{"compound": "rhombohedral ordered AlSb0.5As0.5", "space_group": "No. 160", "method": "DFT (PBE)", "hole effective mass mh* harmonically averaged over directions [m0]": 0.179, "Voigt–Reuss–Hill shear modulus [GPa]": 33.06, "Young's modulus (Voigt–Reuss–Hill average) [GPa]": 82.91, "C11 [GPa]": 104.7, "C12 [GPa]": 33.30}